GaInMg2Sc2 (P-6m2, no. 187) by r2SCAN → ρ × λ (worst axis) 18.7 ×10⁻¹⁶ Ω m², degree of spin polarization of the current -12 %
Pu3PbRb2O12 (P-1, no. 2) by r²SCAN+U → formation energy -2.29 eV per atom
Sn2Mn8B3 (Pmmn, no. 59) by r2SCAN → electric field gradient V_zz at Sn 15.0 ×10²¹ V/m², Sn-site field-gradient asymmetry parameter 0.37
Ra2MgRuO6 (Fm-3m) by r2SCAN → R at λ = 450 nm 28 %, R at λ = 550 nm 28 %, R at λ = 633 nm 28 %, R at λ = 650 nm 28 %
Ga12AuLa4 (Im-3m, no. 229) by r2SCAN → bandgap calculated with spin–orbit coupling (SOC) 0.00 eV
Sr2MnCO3F5 (P21/c, no. 14) by r²SCAN+U shifted to the HSE06 gap → direct absorption edge (α = 1 μm⁻¹) 3.48 eV, calculated optical absorption onset relative to E_g 0.12 eV, direct absorption edge (α = 10 μm⁻¹) 4.38 eV, optical absorption coefficient for vertical transitions at a wavelength of 589 nm 0.00 per μm, η_max of an ideal 0.5 μm thick solar cell (direct transitions only) 1.1 %
AgPd2RhBa8 (P2/m, no. 10) by r2SCAN → shortest Ba–Rh bond length 3.07 angstrom, shortest Ba–Pd bond length 3.16 angstrom, shortest Ba–Ag bond length 3.32 angstrom
Bi4SnCa2 (I4/mmm, no. 139) by r²SCAN+rVV10 → interband part of Im ε(ω) at a photon energy of 0.5 eV 81, interband part of Im ε(ω) at a photon energy of 0.75 eV 50, interband part of Im ε(ω) at a photon energy of 1 eV 33, interband part of Im ε(ω) at a photon energy of 1.25 eV 23, interband part of Im ε(ω) at a photon energy of 1.5 eV 17, interband part of Im ε(ω) at a photon energy of 2 eV 10
Tl2BaS2 (R-3m) by r²SCAN+rVV10 shifted to the HSE06 gap → ordinary refractive index at 589 nm 2.93, index of refraction for c-polarized light (589 nm) 3.02
In2Sr3Cl8 (C2/m, no. 12) by r2SCAN → r2SCAN band gap before spin-orbit correction 3.91 eV
Ti3SeCl7 (P3, no. 143) by r²SCAN+U+rVV10 → valence band effective density of states N_v at 300 K 9.7e+20 cm⁻³, energy separation to the next valence band of the same spin 0.00 eV, E_VBM − E_VBM(opposite spin) 1.24 eV
Ba6Se5S (C2/m, no. 12) by HSE06 → calculated direct band gap 3.06 eV, bandgap calculated with spin–orbit coupling (SOC) 2.70 eV, calculated E_g^dir (with SOC) 2.89 eV